Task: estimate the PET-OMat-S (machine-learned potential) result for Mg2HfZrN4 (P2/m) (+3.6% biaxial strain in the (010) plane).
Answer: cell volume per atom 12.2 A^3/atom

Task: estimate the LDA result for Ga3N2As (I-4m2).
Answer: cell volume per atom 14.2 A^3/atom

Q: What does vdW-DF2 give for HgHfO3 (R-3c)?
A: The cell volume per atom is 14.1 A^3/atom.

Task: estimate the PBEsol result for Ti5Si (R32).
Answer: cell volume per atom 15.7 A^3/atom